amorphous phase of InGaZnO4 (270 K/ps quench), O atom (neighbours Ga at 1.84 Å (which has 5 O), Zn at 1.92 Å (4 O), In at 2.10 Å (5 O)), defect-free, quenched sample 3, 1 eV broadening, energy scale calibrated to ZnO's measured peak by r2SCAN with half a core hole (remark: not checked against measurements; a learned potential made the glass) => peak cross-section of the O K-edge absorption (1st of 3 peaks) 1.28 Mb, peak cross-section of the O K-edge absorption (2nd of 3 peaks) 0.72 Mb, peak cross-section of the O K-edge absorption (3rd of 3 peaks) 0.51 Mb